HSE gives the Sn–W complex (Sn_{Hf}–W_{Hf}) in m-HfO2 (lowest-energy configuration for each charge state) (remark: not checked against measurements) a change in defect formation energy at -1.5% volumetric strain under hydrostatic deformation, charge state +2, Fermi level at the VBM of -79 meV, a change in defect formation energy at +1.5% volumetric strain under hydrostatic deformation, charge state +2, Fermi level at the VBM of 39 meV, an E_form(ε_biax = -2%) − E_form(ε_biax = 0), (001) plane, q = +2, EF = EV of -541 meV, an E_form(ε_biax = +2%) − E_form(ε_biax = 0), (001) plane, q = +2, EF = EV of 309 meV, a strain-induced shift in formation energy for charge state q = +2 with EF at the valence band maximum, uniaxial stress along [100], ε = -1% of -104 meV and a strain-induced shift in formation energy for charge state q = +2 with EF at the valence band maximum, uniaxial stress along [100], ε = +1% of 100 meV. HSE gives the Hf–N complex (Hf_{Al}–N_{O}) in corundum (Al2O3) (lowest-energy configuration for each charge state) (remark: not checked against measurements) a change in defect formation energy at -1.5% volumetric strain under hydrostatic deformation, charge state 0 of 302 meV, a change in defect formation energy at +1.5% volumetric strain under hydrostatic deformation, charge state 0 of -292 meV, a strain-induced shift in formation energy under -2% in-plane biaxial strain on (001), charge state q = 0 of 713 meV, a strain-induced shift in formation energy under +2% in-plane biaxial strain on (001), charge state q = 0 of -659 meV, a formation enthalpy change of the defect in charge state 0 with uniaxial loading along [100] to -1% strain, preferred orientation of 112 meV and a formation enthalpy change of the defect in charge state 0 with uniaxial loading along [100] to +1% strain, preferred orientation of -125 meV. HSE gives N on P's site next to a vacancy of Ga in zinc-blende GaP [F-43m] (in its lowest form at each charge) (remark: not checked against measurements) a change in defect formation energy at -1.5% volumetric strain under hydrostatic deformation, charge state -2, Fermi level at the VBM of -206 meV, a change in defect formation energy at +1.5% volumetric strain under hydrostatic deformation, charge state -2, Fermi level at the VBM of 177 meV, a ΔEf at +2% biaxial strain in the (001) plane, lowest-energy defect orientation, q = -2, EF = E_VBM of -79 meV, a formation energy at -1% strain under [110] uniaxial stress relative to the unstrained crystal, charge state -2, energetically most favourable orientation, Fermi level at the valence band maximum of -259 meV and a formation energy at +1% strain under [110] uniaxial stress relative to the unstrained crystal, charge state -2, energetically most favourable orientation, Fermi level at the valence band maximum of -42 meV. HSE predicts that the Al–P complex (Al_{Si}–P_{Si}) in orthorhombic N2 O1 Si2 [Cmc2_1, No. 36] (lowest-energy configuration for each charge state) (remark: the supercell may bias an open shell's anisotropy; not checked against measurements) has a change in defect formation energy at -1.5% volumetric strain under hydrostatic deformation, charge state +1, Fermi level at the VBM of -13 meV, a change in defect formation energy at +1.5% volumetric strain under hydrostatic deformation, charge state +1, Fermi level at the VBM of -1 meV, an E_form(ε_biax = -2%) − E_form(ε_biax = 0), (001) plane, q = +1, EF = EV of -88 meV, an E_form(ε_biax = +2%) − E_form(ε_biax = 0), (001) plane, q = +1, EF = EV of -36 meV, a strain-induced shift in formation energy for charge state q = +1 with EF at the valence band maximum, uniaxial stress along [100], ε = -1% of 0 meV and a strain-induced shift in formation energy for charge state q = +1 with EF at the valence band maximum, uniaxial stress along [100], ε = +1% of -7 meV. HSE gives the Zn–Cr complex (Zn_{Si}–Cr_{i}) in Si (lowest-energy configuration for each charge state) a change in defect formation energy at -1.5% volumetric strain under hydrostatic deformation, charge state 0 of 90 meV, a change in defect formation energy at +1.5% volumetric strain under hydrostatic deformation, charge state 0 of -89 meV, a change in defect formation energy at -2% biaxial strain in the (001) plane, most favorable orientation, charge state 0 of 56 meV, a change in defect formation energy at +2% biaxial strain in the (001) plane, most favorable orientation, charge state 0 of -231 meV, a formation enthalpy change of the defect in charge state 0 with uniaxial loading along [110] to -1% strain, preferred orientation of -14 meV and a formation enthalpy change of the defect in charge state 0 with uniaxial loading along [110] to +1% strain, preferred orientation of -62 meV. HSE gives the Mg–H complex (Mg_{Si}–H_{i}) in 4H-SiC [P6_3mc, No. 186] (lowest-energy configuration for each charge state) (remark: not checked against measurements) a change in defect formation energy at -1.5% volumetric strain under hydrostatic deformation, charge state -1, Fermi level at the VBM of 218 meV, a change in defect formation energy at +1.5% volumetric strain under hydrostatic deformation, charge state -1, Fermi level at the VBM of -220 meV, an E_form(ε_biax = -2%) − E_form(ε_biax = 0), (001) plane, q = -1, EF = EV of 496 meV, an E_form(ε_biax = +2%) − E_form(ε_biax = 0), (001) plane, q = -1, EF = EV of -675 meV, a formation energy at -1% strain under [100] uniaxial stress relative to the unstrained crystal, charge state -1, energetically most favourable orientation, Fermi level at the valence band maximum of 40 meV and a formation energy at +1% strain under [100] uniaxial stress relative to the unstrained crystal, charge state -1, energetically most favourable orientation, Fermi level at the valence band maximum of -163 meV. HSE predicts that the W–Y complex (W_{Hf}–Y_{Hf}) in Hf1 O4 Zr1 [Pc, No. 7] (alloy with ordered site occupancies, energetically preferred defect structure taken separately for each charge) (remark: the supercell may bias an open shell's anisotropy; not checked against measurements) has a change in defect formation energy at -1.5% volumetric strain under hydrostatic deformation, charge state 0 of 47 meV, a change in defect formation energy at +1.5% volumetric strain under hydrostatic deformation, charge state 0 of -49 meV, a strain-induced shift in formation energy under -2% in-plane biaxial strain on (001), charge state q = 0 of 50 meV, a change in defect formation energy at -1% strain under uniaxial stress along [100], charge state 0 of 4 meV and a change in defect formation energy at +1% strain under uniaxial stress along [100], charge state 0 of -7 meV. HSE gives Al on C's site next to N on C's site in C [Fd-3m] (in its lowest form at each charge) a change in defect formation energy at -1.5% volumetric strain under hydrostatic deformation, charge state +1, Fermi level at the VBM of 413 meV, a change in defect formation energy at +1.5% volumetric strain under hydrostatic deformation, charge state +1, Fermi level at the VBM of -404 meV and a formation energy at -1% strain under [110] uniaxial stress relative to the unstrained crystal, charge state +1, energetically most favourable orientation, Fermi level at the valence band maximum of 237 meV. HSE predicts that the N–vacancy complex (N_{O}–V_{O}) in rhombohedral LaAlO3 [R-3c, No. 167] (lowest-energy configuration for each charge state) (remark: rough, as the host's stress is far from linear; not checked against measurements) has a change in defect formation energy at -1.5% volumetric strain under hydrostatic deformation, charge state +1, Fermi level at the VBM of 24 meV, a change in defect formation energy at +1.5% volumetric strain under hydrostatic deformation, charge state +1, Fermi level at the VBM of -29 meV, an E_form(ε_biax = +2%) − E_form(ε_biax = 0), (001) plane, q = +1, EF = EV of 41 meV, a formation energy at -1% strain under [100] uniaxial stress relative to the unstrained crystal, charge state +1, energetically most favourable orientation, Fermi level at the valence band maximum of 56 meV and a formation energy at +1% strain under [100] uniaxial stress relative to the unstrained crystal, charge state +1, energetically most favourable orientation, Fermi level at the valence band maximum of -8 meV. HSE gives the Fe–F complex (Fe_{Ga}–F_{i}) in Ga1 N1 (lowest-energy configuration for each charge state) (remark: not checked against measurements) a change in defect formation energy at -1.5% volumetric strain under hydrostatic deformation, charge state -1, Fermi level at the VBM of 177 meV, a change in defect formation energy at +1.5% volumetric strain under hydrostatic deformation, charge state -1, Fermi level at the VBM of -172 meV, an E_form(ε_biax = -2%) − E_form(ε_biax = 0), (001) plane, q = -1, EF = EV of 294 meV, an E_form(ε_biax = +2%) − E_form(ε_biax = 0), (001) plane, q = -1, EF = EV of -439 meV, a formation energy at -1% strain under [100] uniaxial stress relative to the unstrained crystal, charge state -1, energetically most favourable orientation, Fermi level at the valence band maximum of 12 meV and a formation energy at +1% strain under [100] uniaxial stress relative to the unstrained crystal, charge state -1, energetically most favourable orientation, Fermi level at the valence band maximum of -88 meV. HSE gives Ga on Mg's site next to Sc on Mg's site in MgO [Fm-3m] (in its lowest form at each charge) (remark: not checked against measurements) a change in defect formation energy at -1.5% volumetric strain under hydrostatic deformation, charge state 0 of 237 meV, a change in defect formation energy at +1.5% volumetric strain under hydrostatic deformation, charge state 0 of -233 meV, a change in defect formation energy at -2% biaxial strain in the (001) plane, most favorable orientation, charge state 0 of 453 meV, a change in defect formation energy at +2% biaxial strain in the (001) plane, most favorable orientation, charge state 0 of -416 meV, a formation enthalpy change of the defect in charge state 0 with uniaxial loading along [110] to -1% strain, preferred orientation of 52 meV and a formation enthalpy change of the defect in charge state 0 with uniaxial loading along [110] to +1% strain, preferred orientation of -144 meV. HSE predicts that C on As's site next to Ga on As's site in zinc-blende GaAs [F-43m] (in its lowest form at each charge) (remark: the spin is unsure) has a change in defect formation energy at -1.5% volumetric strain under hydrostatic deformation, charge state +1, Fermi level at the VBM of -106 meV, a change in defect formation energy at +1.5% volumetric strain under hydrostatic deformation, charge state +1, Fermi level at the VBM of 92 meV, a ΔEf at +2% biaxial strain in the (001) plane, lowest-energy defect orientation, q = +1, EF = E_VBM of 200 meV, a formation energy at -1% strain under [110] uniaxial stress relative to the unstrained crystal, charge state +1, energetically most favourable orientation, Fermi level at the valence band maximum of -15 meV and a formation energy at +1% strain under [110] uniaxial stress relative to the unstrained crystal, charge state +1, energetically most favourable orientation, Fermi level at the valence band maximum of 14 meV. HSE predicts that the Ga–Ga complex (Ga_{Ge}–Ga_{Ge}) in rutile GeO2 [P4_2/mnm, No. 136] (lowest-energy configuration for each charge state) (remark: the pair may not be bound; not checked against measurements) has a change in defect formation energy at -1.5% volumetric strain under hydrostatic deformation, charge state -2, Fermi level at the VBM of 170 meV, a change in defect formation energy at +1.5% volumetric strain under hydrostatic deformation, charge state -2, Fermi level at the VBM of -166 meV, an E_form(ε_biax = -2%) − E_form(ε_biax = 0), (001) plane, q = -2, EF = EV of 299 meV, an E_form(ε_biax = +2%) − E_form(ε_biax = 0), (001) plane, q = -2, EF = EV of -232 meV, a strain-induced shift in formation energy for charge state q = -2 with EF at the valence band maximum, uniaxial stress along [100], ε = -1% of 49 meV and a strain-induced shift in formation energy for charge state q = -2 with EF at the valence band maximum, uniaxial stress along [100], ε = +1% of -26 meV. HSE gives the Ge–Si complex (Ge_{La}–Si_{La}) in hexagonal La2O3 (lowest-energy configuration for each charge state) (remark: not checked against measurements) a change in defect formation energy at -1.5% volumetric strain under hydrostatic deformation, charge state 0 of -80 meV, a change in defect formation energy at +1.5% volumetric strain under hydrostatic deformation, charge state 0 of 42 meV, a strain-induced shift in formation energy under -2% in-plane biaxial strain on (001), charge state q = 0 of -826 meV, a strain-induced shift in formation energy under +2% in-plane biaxial strain on (001), charge state q = 0 of 507 meV, a formation enthalpy change of the defect in charge state 0 with uniaxial loading along [100] to -1% strain, preferred orientation of -79 meV and a formation enthalpy change of the defect in charge state 0 with uniaxial loading along [100] to +1% strain, preferred orientation of 10 meV. HSE gives the Na–H complex (Na_{Zn}–H_{i}) in zinc-blende ZnS [F-43m, No. 216] (lowest-energy configuration for each charge state) (remark: not checked against measurements) a change in defect formation energy at -1.5% volumetric strain under hydrostatic deformation, charge state 0 of 115 meV, a change in defect formation energy at +1.5% volumetric strain under hydrostatic deformation, charge state 0 of -120 meV, a change in defect formation energy at -2% biaxial strain in the (001) plane, most favorable orientation, charge state 0 of 112 meV, a change in defect formation energy at +2% biaxial strain in the (001) plane, most favorable orientation, charge state 0 of -145 meV, a formation enthalpy change of the defect in charge state 0 with uniaxial loading along [110] to -1% strain, preferred orientation of 12 meV and a formation enthalpy change of the defect in charge state 0 with uniaxial loading along [110] to +1% strain, preferred orientation of -53 meV. HSE predicts that the vacancy–H complex (V_{Cd}–H_{i}) in Cd1 Te1 (lowest-energy configuration for each charge state) (remark: not checked against measurements) has a change in defect formation energy at -1.5% volumetric strain under hydrostatic deformation, charge state +1, Fermi level at the VBM of 38 meV, a change in defect formation energy at +1.5% volumetric strain under hydrostatic deformation, charge state +1, Fermi level at the VBM of -55 meV, a ΔEf at -2% biaxial strain in the (001) plane, lowest-energy defect orientation, q = +1, EF = E_VBM of -45 meV, a ΔEf at +2% biaxial strain in the (001) plane, lowest-energy defect orientation, q = +1, EF = E_VBM of -28 meV, a formation energy at -1% strain under [110] uniaxial stress relative to the unstrained crystal, charge state +1, energetically most favourable orientation, Fermi level at the valence band maximum of 8 meV and a formation energy at +1% strain under [110] uniaxial stress relative to the unstrained crystal, charge state +1, energetically most favourable orientation, Fermi level at the valence band maximum of -8 meV.